r2SCAN+rVV10 run on Al5 Ta1 Ti4 (space group No. 123) finished: density of states within about 0.2 eV of the Fermi energy = 0.718 states/eV per atom